Relaxed structures from a DFT study of Cl on C's site next to interstitial O in SiC (P63mc); 4H polytype

They can include metastable forms, forms that only their symmetry keeps from distorting, and reference structures, such as a clean host or a free molecule. Many lattices were held, and may come from another functional. Learned potentials proposed many of the starting structures, and made any amorphous part.

A supercell with the defect (47 C, 1 Cl, 1 O and 48 Si atoms, charge +1), relaxed in r2SCAN:
97
Lattice="9.2337 5.3311 0 -9.2337 5.3311 0 0 5.3311 10.0772" pbc="T T T"
Si 0.01 0.018 0.002
Si -1.539 2.664 0.005
Si 4.596 2.666 0.023
Si -3.097 5.318 0.01
Si 0.033 5.316 0.024
Si 3.08 5.332 0.003
Si 6.147 5.36 0.036
Si 1.568 7.991 0.016
Si 4.617 7.993 0.003
C -1.531 2.669 1.931
C 1.562 2.673 1.871
C -6.155 5.332 1.886
C -3.092 5.336 1.88
C 0.036 5.338 1.891
C 3.085 5.333 1.89
C 6.158 5.338 1.913
C -4.618 7.998 1.902
C -1.529 7.998 1.869
C 1.549 8.003 1.892
C 4.611 7.999 1.894
C 0.011 10.648 1.871
Si 0.06 1.752 2.457
Si -4.621 4.448 2.52
Si 1.559 4.443 2.524
Si 4.614 4.44 2.527
Si -1.529 4.505 2.458
Si -6.145 7.104 2.518
Si -3.074 7.111 2.514
Si 0.011 7.117 2.511
Si 3.077 7.104 2.525
Si 6.122 7.095 2.511
Si -1.53 9.77 2.512
Si 1.551 9.775 2.521
C -1.524 4.504 4.332
C 0.062 12.418 4.332
C 1.558 4.447 4.416
C -6.144 7.107 4.406
C -3.067 7.098 4.412
C 0.009 7.118 4.401
C 3.073 7.109 4.409
C 6.145 7.103 4.437
C -4.616 9.766 4.41
C -1.527 9.761 4.4
C 1.536 9.784 4.416
C 4.612 9.786 4.405
Si 7.73 8.017 4.511
Si -3.083 5.32 5.033
Si 0.035 5.357 5.017
Si -7.654 8.012 5.021
Si -4.605 7.986 5.033
Si -1.533 7.985 5.039
Si 1.537 8.011 5.033
Si 4.578 8.03 5.044
Si -3.069 10.612 5.041
Si -0.011 10.662 5.033
Si 3.071 10.672 5.041
Si 3.098 5.341 5.057
Cl 8.105 8.238 6.611
C 0.076 5.421 6.925
C -4.603 7.924 6.917
C -1.538 7.948 6.928
C 1.487 8.046 6.918
C 4.412 8.064 6.883
C -3.124 10.449 6.885
C 6.17 10.587 6.936
C -6.114 10.686 6.938
C -0.059 10.713 6.935
C 3.037 10.688 6.928
C 1.652 13.35 6.923
Si 2.973 8.935 7.548
Si -1.525 6.191 7.576
Si 1.603 6.3 7.554
Si -3.092 8.768 7.552
Si -6.055 8.902 7.555
Si -0.041 8.887 7.561
Si 4.598 11.517 7.562
Si -4.517 11.612 7.551
Si 1.522 11.583 7.573
Si 5.886 8.861 7.686
Si -1.696 11.33 7.685
O -2.839 12.578 7.715
Si 0.405 14.448 7.66
C 1.551 6.231 9.449
C 3.064 8.899 9.446
C 0.026 14.228 9.446
C -1.536 6.218 9.47
C -6.141 8.892 9.452
C -3.079 8.863 9.459
C -0.003 8.881 9.461
C 6.121 8.943 9.527
C -1.506 11.491 9.524
C -4.617 11.557 9.458
C 1.542 11.56 9.46
C 4.613 11.554 9.458
Si 1.548 8.005 10.067
Si -6.143 10.671 10.072
Si -1.552 13.318 10.052

A supercell with the defect (79 C, 1 Cl, 1 O and 80 Si atoms, charge +1), relaxed in PBEsol:
161
Lattice="-6.1558 10.6622 0 7.6948 -2.6655 -10.0772 -12.3116 -5.3311 0" pbc="T T T"
Si -4.623 -7.982 -10.061
Si -6.157 -5.327 -10.074
Si -7.689 -2.666 -10.074
Si -9.222 -0.015 -10.058
Si 4.601 -2.619 -10.018
Si -1.555 2.632 -10.035
Si 1.573 2.628 -10.018
Si -3.113 5.331 -10.035
C -6.156 -5.328 -8.187
C -3.083 -5.345 -8.202
C -7.694 -2.664 -8.186
C -4.631 -2.662 -8.205
C 1.572 -2.654 -8.226
C -9.233 0.003 -8.182
C -6.159 0 -8.191
C -3.103 0.015 -8.228
C 0.027 0.024 -8.226
C 3.087 0.005 -8.187
C -10.77 2.661 -8.185
C -7.694 2.664 -8.192
C -4.622 2.662 -8.184
C -1.551 2.654 -8.158
C -6.156 5.302 -8.228
C -3.094 5.326 -8.158
C -0.001 5.329 -8.205
C -1.532 -2.661 -8.145
C 4.624 -2.641 -8.148
C 1.563 2.661 -8.148
Si 0.076 -3.596 -7.658
Si -1.538 -0.8 -7.658
Si -4.627 -6.225 -7.557
Si -6.163 -3.555 -7.557
Si -3.129 -3.582 -7.606
Si -7.694 -0.89 -7.553
Si -4.622 -0.886 -7.57
Si 1.548 -0.883 -7.575
Si -9.23 1.779 -7.555
Si -6.158 1.775 -7.557
Si 0.008 1.789 -7.553
Si -7.694 4.438 -7.57
Si -1.542 4.44 -7.553
Si 1.537 4.447 -7.555
Si -3.064 7.11 -7.554
Si 0.001 7.102 -7.558
Si 4.621 -0.875 -7.535
Si -3.092 1.776 -7.547
Si 3.09 1.775 -7.537
Si -4.625 4.431 -7.545
C -1.532 -0.801 -5.794
C -6.078 7.071 -5.794
C -9.23 -3.554 -5.65
C -6.157 -3.554 -5.668
C -3.095 -3.563 -5.69
Si -1.5 -2.643 -5.695
C -10.772 -0.878 -5.663
C -7.695 -0.888 -5.66
C -4.619 -0.885 -5.676
C 1.546 -0.884 -5.672
C -12.307 1.77 -5.667
C -9.23 1.781 -5.663
C -6.157 1.777 -5.664
C -3.086 1.767 -5.65
C 0.007 1.791 -5.662
C -10.776 4.44 -5.669
C -7.692 4.441 -5.677
C -1.543 4.44 -5.658
C -3.063 7.109 -5.663
C -7.689 -6.211 -5.648
C -4.629 4.442 -5.649
Si 0.023 0.023 -5.062
Si -4.586 8.005 -5.062
Si -9.222 -5.326 -5.031
Si -6.148 -5.326 -5.029
Si -10.765 -2.65 -5.041
Si -7.697 -2.664 -5.034
Si -4.636 -2.647 -5.042
Si -9.232 0.006 -5.039
Si -6.158 0.003 -5.04
Si -3.081 -0.015 -5.05
Si -13.834 2.668 -5.043
Si -10.773 2.658 -5.041
Si -7.691 2.664 -5.04
Si -4.621 2.664 -5.037
Si -1.543 2.661 -5.037
Si -9.229 5.304 -5.044
Si -6.17 5.337 -5.049
Si -3.082 5.331 -5.037
Si -0.003 5.328 -5.037
Cl -1.061 -2.39 -3.64
C -4.749 -2.652 -3.176
C -10.768 -2.621 -3.153
C -9.231 0.011 -3.151
C -10.788 2.622 -3.155
C -13.806 2.657 -3.158
C -4.614 2.666 -3.153
C -9.287 5.207 -3.177
C -9.219 -5.324 -3.144
C -7.739 -2.664 -3.149
C -3.054 -0.071 -3.143
C -12.326 -0.016 -3.149
C -6.159 0.006 -3.149
C 0.067 0.098 -3.15
C -1.55 2.648 -3.148
C -7.686 2.663 -3.15
C -12.302 5.331 -3.146
C -3.091 5.332 -3.147
C -6.202 5.388 -3.142
C -4.497 8.004 -3.15
Si -10.719 -4.366 -2.517
Si -7.68 -4.441 -2.524
Si -12.326 -1.784 -2.52
Si -9.244 -1.753 -2.519
Si -6.229 -1.769 -2.527
Si -13.853 0.885 -2.522
Si -10.786 0.865 -2.521
Si -7.693 0.893 -2.522
Si -4.61 0.883 -2.521
Si -1.534 0.876 -2.498
Si -9.261 3.481 -2.529
Si -15.294 3.56 -2.516
Si -12.291 3.555 -2.526
Si -6.153 3.562 -2.521
Si -3.078 3.554 -2.518
Si -10.756 6.227 -2.511
Si -4.62 6.229 -2.498
Si -3.321 -1.789 -2.358
Si -7.825 6.012 -2.359
Si -5.778 9.102 -2.416
O -8.716 7.404 -2.222
C -10.768 -4.443 -0.625
C -12.317 -1.781 -0.627
C -9.242 -1.774 -0.62
C -6.175 -1.776 -0.631
C -13.852 0.891 -0.628
C -10.777 0.878 -0.622
C -7.696 0.888 -0.622
C -4.612 0.904 -0.633
C -1.543 0.889 -0.609
C -9.243 3.534 -0.633
C -6.139 3.55 -0.632
C -15.386 3.553 -0.623
C -12.317 3.557 -0.636
C -3.074 3.557 -0.625
C -13.848 6.212 -0.635
C -10.767 6.221 -0.608
C -4.616 6.215 -0.608
C -6.159 8.881 -0.629
C -7.662 6.113 -0.501
C -9.307 8.964 -0.501
Si -10.779 -2.666 -0.008
Si -7.703 -2.679 -0.025
Si -12.321 -0.004 -0.014
Si -9.236 0 -0.003
Si -6.144 0.005 -0.027
Si -13.846 2.665 0
Si -10.789 2.663 -0.026
Si -7.685 2.672 -0.027
Si -4.61 2.669 -0.002
Si -15.382 5.331 -0.001
Si -12.308 5.331 -0.001
Si -7.745 7.966 -0.033

A supercell with the defect (79 C, 1 Cl, 1 O and 80 Si atoms, charge +1), relaxed in RPBE:
161
Lattice="-6.1558 10.6622 0 7.6948 -2.6655 -10.0772 -12.3116 -5.3311 0" pbc="T T T"
Si -4.623 -7.982 -10.061
Si -6.157 -5.327 -10.074
Si -7.689 -2.666 -10.074
Si -9.222 -0.014 -10.058
Si 4.601 -2.618 -10.018
Si -1.555 2.632 -10.035
Si 1.574 2.627 -10.018
Si -3.113 5.332 -10.034
C -6.156 -5.328 -8.188
C -3.083 -5.345 -8.201
C -7.694 -2.664 -8.186
C -4.631 -2.662 -8.204
C 1.572 -2.653 -8.226
C -9.233 0.003 -8.182
C -6.159 0 -8.19
C -3.103 0.015 -8.228
C 0.027 0.024 -8.226
C 3.087 0.005 -8.187
C -10.77 2.661 -8.185
C -7.694 2.664 -8.192
C -4.622 2.662 -8.184
C -1.551 2.654 -8.158
C -6.156 5.302 -8.227
C -3.094 5.326 -8.157
C -0.001 5.329 -8.204
C -1.532 -2.661 -8.145
C 4.625 -2.641 -8.148
C 1.563 2.661 -8.148
Si 0.076 -3.596 -7.657
Si -1.538 -0.8 -7.657
Si -4.627 -6.225 -7.557
Si -6.163 -3.555 -7.557
Si -3.129 -3.582 -7.605
Si -7.694 -0.889 -7.553
Si -4.622 -0.886 -7.57
Si 1.548 -0.883 -7.575
Si -9.23 1.779 -7.555
Si -6.158 1.775 -7.557
Si 0.009 1.789 -7.553
Si -7.694 4.437 -7.57
Si -1.542 4.44 -7.552
Si 1.537 4.447 -7.555
Si -3.064 7.11 -7.554
Si 0.001 7.102 -7.557
Si 4.621 -0.875 -7.535
Si -3.092 1.776 -7.546
Si 3.09 1.775 -7.537
Si -4.625 4.431 -7.545
C -1.533 -0.8 -5.794
C -6.077 7.07 -5.795
C -9.23 -3.554 -5.651
C -6.157 -3.554 -5.668
C -3.095 -3.563 -5.689
Si -1.5 -2.642 -5.698
C -10.772 -0.878 -5.663
C -7.695 -0.888 -5.661
C -4.619 -0.885 -5.677
C 1.547 -0.884 -5.673
C -12.307 1.77 -5.667
C -9.23 1.781 -5.664
C -6.157 1.776 -5.664
C -3.086 1.767 -5.65
C 0.007 1.792 -5.662
C -10.776 4.439 -5.669
C -7.692 4.441 -5.677
C -1.543 4.44 -5.657
C -3.062 7.109 -5.663
C -7.689 -6.211 -5.648
C -4.629 4.442 -5.649
Si 0.024 0.024 -5.063
Si -4.584 8.005 -5.063
Si -9.222 -5.325 -5.031
Si -6.148 -5.326 -5.029
Si -7.697 -2.664 -5.035
Si -10.765 -2.65 -5.041
Si -4.637 -2.647 -5.043
Si -9.232 0.006 -5.039
Si -6.158 0.003 -5.04
Si -3.081 -0.015 -5.05
Si -13.833 2.668 -5.043
Si -10.773 2.658 -5.041
Si -7.691 2.664 -5.04
Si -4.621 2.663 -5.037
Si -1.543 2.662 -5.037
Si -9.229 5.303 -5.044
Si -6.17 5.336 -5.049
Si -3.082 5.331 -5.037
Si -0.003 5.328 -5.037
Cl -1.06 -2.389 -3.639
C -4.752 -2.651 -3.177
C -10.768 -2.621 -3.153
C -9.231 0.011 -3.151
C -10.788 2.621 -3.155
C -13.806 2.657 -3.158
C -4.614 2.666 -3.153
C -9.288 5.204 -3.179
C -9.219 -5.324 -3.144
C -7.739 -2.664 -3.149
C -3.054 -0.071 -3.143
C -12.326 -0.016 -3.149
C -6.16 0.006 -3.149
C 0.067 0.1 -3.15
C -1.551 2.648 -3.148
C -7.686 2.662 -3.15
C -12.303 5.331 -3.146
C -3.091 5.332 -3.147
C -6.202 5.388 -3.142
C -4.496 8.004 -3.15
Si -10.719 -4.366 -2.517
Si -7.68 -4.441 -2.524
Si -12.326 -1.783 -2.52
Si -9.244 -1.753 -2.519
Si -6.231 -1.769 -2.527
Si -13.853 0.885 -2.521
Si -10.786 0.865 -2.521
Si -7.693 0.893 -2.521
Si -4.61 0.884 -2.521
Si -1.534 0.877 -2.498
Si -9.261 3.48 -2.529
Si -15.294 3.56 -2.516
Si -12.291 3.554 -2.526
Si -6.153 3.562 -2.521
Si -3.078 3.554 -2.518
Si -10.756 6.226 -2.512
Si -4.62 6.228 -2.497
Si -3.325 -1.788 -2.357
Si -7.826 6.008 -2.358
Si -5.776 9.103 -2.417
O -8.721 7.402 -2.225
C -10.768 -4.443 -0.625
C -12.316 -1.781 -0.627
C -9.241 -1.774 -0.62
C -6.175 -1.776 -0.631
C -13.852 0.891 -0.628
C -10.777 0.878 -0.622
C -7.696 0.888 -0.623
C -4.612 0.905 -0.633
C -1.543 0.889 -0.609
C -9.243 3.534 -0.633
C -6.139 3.549 -0.632
C -15.386 3.553 -0.623
C -12.317 3.557 -0.636
C -3.074 3.557 -0.625
C -13.848 6.212 -0.635
C -10.768 6.221 -0.608
C -4.616 6.215 -0.608
C -6.16 8.881 -0.629
C -7.661 6.113 -0.5
C -9.306 8.965 -0.5
Si -10.779 -2.666 -0.008
Si -7.703 -2.679 -0.025
Si -12.321 -0.004 -0.014
Si -9.236 0 -0.004
Si -6.144 0.005 -0.027
Si -13.846 2.665 0
Si -10.789 2.663 -0.026
Si -7.685 2.672 -0.027
Si -4.61 2.669 -0.002
Si -15.382 5.331 -0.001
Si -12.309 5.33 0
Si -7.744 7.967 -0.032
